Calculated properties

Compound & Space group & System & Method & Remark & Result \\
\hline
non-crystalline In–Ga–Zn oxide with [In]:[Ga]:[Zn] = 2:1:2 & - & Ga atom (bonded to 4 O at 1.80 to 1.90 Å), undefected host, quenched structure no. 3 & HSE06 on r²SCAN geometries & such values missed their lab check; a learned potential made the glass & ⁷¹Ga quadrupole coupling C_Q (eQV_zz/h) 20.5 MHz \\
cubic AlSb & F-43m & phosphorus in an interstitial position & HSE & a lower state may be missing; a further charge may be stable; this method missed its lab check & most positive stable charge state 1 e; lowest value of q among the stable charge states -1 e \\
fcc Rh & - & gold-vacancy complex, in the lowest-energy configuration along its migration path & GGA-PBEsol & this method missed its lab check & defect relaxation volume -1.5 Å3 \\
SiH2I2(ads) → SiH2I(ads) + I(ads) on Si-terminated Mo3Si(110) & - & - & optB88-vdW//rev-vdW-DF2 & not checked against measurements & reaction energy E_rxn, non-interacting separate adsorbates -0.37 eV \\
(Al, Cl) co-doped rutile TiO2 with 2 Al replacing Ti and 2 Cl replacing O in 8 formula units & - & lowest-energy configuration found, relaxed to zero stress, space group Cm, parent rutile axes with a ≤ b & GGA-PBEsol & the same calculation in PBEsol on the r2SCAN+rVV10 structure missed its lab check & optical dielectric constant ε_opt (E ∥ a) 5.26; optical dielectric constant along the b axis 5.26; cc component of the high-frequency dielectric tensor ε∞ 6.45 \\
third transition state in the aqueous oxidation of the Si-H bond of Si(SiH3)(NH2)(OH)-H (a cluster model of silicon with nitrogen) by H2O2 & - & 3 further explicit waters, etchant at 1 mol/L, multistep oxidation; at this point: H-O forms, Si-H breaks, O-O breaks and 2 H transfers & B3LYP-D4/C-PCM & - & length of the Si–H bond to the leaving group 1.616 Å; magnitude of the imaginary vibrational frequency 708 cm^-1 \\
sphalerite ZnSe & - & silicon in an interstitial position & DD-RSH-CAM & a lower state may be missing; a charge may not be stable; this method missed its lab check & (2+/+) charge transition level above the VBM 1.92 eV; (2+/+) charge transition level below the CBM 1.16 eV; (+/0) charge transition level above the VBM 2.00 eV; (+/0) charge transition level below the CBM 1.08 eV; (0/-) charge transition level above the VBM 2.81 eV; (0/-) charge transition level below the CBM 0.27 eV \\
Hf0.5Zr0.5O2 in the tetragonal P42/nmc structure with Er replacing 6.25% of the cations, charge-balanced by vacancies on 1.56% of the O sites & - & epitaxially strained to the (111) plane of the polar phase at 0% biaxial strain, in its own lowest-energy orientation, single Hf15Zr15Er2O63 SQS & GGA-PBEsol & the same calculation in r2SCAN+rVV10 missed its lab check & mean static dielectric constant at fixed strain 45.3; static permittivity normal to the film at fixed strain, with its fourfold axis at about 55° to the film's normal 43.3; smallest principal value of εr^S (static) 21.6; intermediate principal component of the static permittivity tensor (clamped) 56.1; maximum principal static dielectric constant, strain-clamped 58.1 \\
gaseous WOCl4 & - & name: tetrachlorooxotungsten & ωB97X-D3(BJ) & - & ZPVE 0.246 eV; smallest harmonic wavenumber 46 cm^-1; highest ν_harm 1118 cm^-1 \\
an adlayer of atomic Zn on W(110) & - & 1.14 nm² cell & rev-vdW-DF2 & not checked against measurements; lies above a mixture of thinner and denser layers in rev-vdW-DF2 & average binding energy per adsorbate at 2.6 per nm², with negative meaning bound -1.59 eV; average binding energy per adsorbate at 5.3 per nm², with negative meaning bound -1.69 eV; average binding energy per adsorbate at 7.9 per nm², with negative meaning bound -1.74 eV; average binding energy per adsorbate at 10.5 per nm², with negative meaning bound -1.80 eV; average binding energy per adsorbate at 16.7 per nm², with negative meaning bound -1.67 eV \\
InGaZnO4 (amorphous, quench rate = 3 K/ps) & - & O atom (neighbours Ga at 1.88 Å (which has 5 O), Zn at 1.96 Å (4 O), Zn at 2.02 Å (4 O), In at 2.23 Å (6 O)), pristine structure from quench run 1, 1 eV line broadening, absolute energy scale set by the measured peak of ZnO & LAK with a full core hole on r²SCAN geometries & such values missed their lab check; a learned potential made the glass & photon energy at which the O K-edge absorption cross section first reaches 0.25 Mb 532.86 eV; E_centroid (O K-edge XAS, 528–548 eV) 538.50 eV; O K-edge XANES peak energy (peak 1 of 2) 534.7 eV; position of the 2nd of 2 oxygen K-edge absorption peaks 545.9 eV \\
SiOCH model surface of methylated a-SiO2 (2.8 Si-CH3/nm², 1.4 OH/nm²) & - & pivalic acid adsorbed, in-plane cell area 1.45 nm² & r²SCAN+rVV10 & not checked against measurements; one patch of a glass that a learned potential made; the slab may have a lower form & molecular adsorption energy, E(surface + molecule) − E(surface) − E(molecule) -0.90 eV \\
breithauptite (NiSb) & P6_3/mmc & - & r²SCAN + SOC + Boltzmann transport & the same calculation in r2SCAN missed its lab check & a-axis electron mean free path at 295 K, ρλ/ρph 12.5 nm; phonon-limited electron mean free path at 295 K along the c axis, calculated as ρλ divided by the phonon-limited resistivity 10.3 nm; λe along a (current-weighted, T = 295 K) 13.0 nm; current-weighted average electronic mean free path in the c direction at 295 K 12.2 nm \\
V_Si near the fully strained Si0.75Ge0.25/Si(001) heterointerface & - & distance into Si0.75Ge0.25 from interface 1: 7.6 Å, first coordination shell of 1 Ge and 3 Si & HISS & one site in one model; shallow levels aren't counted & charge state with minimum formation energy at the Si0.75Ge0.25 VBM 1 e; favored charge state under n-type-limit conditions, EF = EC of Si0.75Ge0.25 -2 e \\
Ru(0001) surface with a monolayer of hydrogen adsorbed at fcc hollow sites & - & surface Ru atom (bonded to 2 H and 9 Ru, and to O of the adsorbate; level with the adsorbate-free surface's top heavy atom; one of 3 alike) beside reacted O2 (turned into HO2 (with H from the slab, on Ru)), areal coverage of 0.99 per square nanometer & PBEsol ΔSCF on r²SCAN+rVV10 geometries & other products may be lower & Ru 3d5/2 BE (vs. EF, one-point calibration to experiment) 279.99 eV; Ru 3d5/2 core-level shift with respect to the substrate line 0.00 eV \\
hydroxylated monoclinic HfO2(001) surface (7.6 bridging OH/nm²) & - & C atom (in C5H7O2; bonded to 3 H and C; one of 2 alike) of reacted acetylacetone (enol) (split into C5H7O2 (on Hf) and H (on O)), areal coverage of 0.95 per square nanometer & r²SCAN ΔSCF on r²SCAN+rVV10 geometries & not checked against measurements; other products may be lower & shift in carbon 1s binding energy from that of carbon bonded to 3 H and one C and lying 1.50 Å from its heavy neighbour in gaseous acetylacetone (Hacac) -1.01 eV; initial-state part of the C 1s shift (relative to C bonded to 3 H and C in gaseous Hacac, 1.50 Å from its heavy neighbour) 0.15 eV; final-state (screening) part of the C 1s shift (relative to C bonded to 3 H and C in gaseous Hacac, 1.50 Å from its heavy neighbour) -1.16 eV \\